First-principles data

At the DFT-r2SCAN level, PdTa$_2$O$_6$ (Cmmm, #65) shows a reflectance at 589 nm of 14.06 %, a real refractive index (589 nm) of 2.074, an imaginary part of the refractive index at 589 nm of 0.452, a real refractive index (193 nm) of 1.722 and an imaginary part of the refractive index at 193 nm of 1.193.